Simulation summary

an independent-particle absorption spectrum with spin-orbit coupling (PBE, with HSE06's shift) predicts that Cu2I3Li [No. 44] (gap: HSE06, wavelength: 589, thickness: 500) has a constringence including spin-orbit effects of 17.6.

HSE06 hybrid DFT gives high-temperature BaO3Si a theoretical E_gap of 6.5 eV.

r2SCAN meta-GGA predicts that PuS [R-3m] has a weighted surface energy of the Wulff shape of 0.81 J/m2, a surface area fraction of the dominant form on the equilibrium crystal shape of 100 %, an equilibrium crystal shape (ECS) flatness of 1, a degree of elongation of the equilibrium particle shape of 1.07 and an energy of formation of a 5 nm nanocrystal of -2.016 eV atom⁻¹.

VASP (PBEsol with hybrid band edges) predicts that ZnTe grown in a hydrogen ambient (10^0 bar, 930 °C, anion share 0.6) with P at a doping level of 10^17.4 cm⁻³ and given a post-growth anneal at 400 °C (remark: in holes, at the solubility limit) has a log10 of the doping limit per cubic centimeter of 18.91.